mBEEF gives Ni2Co (space group I4/mmm) ((001) in-plane biaxial strain of +0.5%) a total magnetic moment per atom of 1.07 μB per atom.
r2SCAN+D3(BJ)-ATM predicts that ZnCdMg2O4 (space group Cm) ((001) in-plane biaxial strain of +1%) has a static ε_r of 7.6.